When In₂AuAgMg₂Te₆ (No. 1) is calculated with r2SCAN+D4 (remark: doubtful: it includes the strain energy of another functional's geometry), the mixing enthalpy with respect to Cm MgAgInTe₃ and Cm MgAuInTe₃ is 0.869 meV/atom.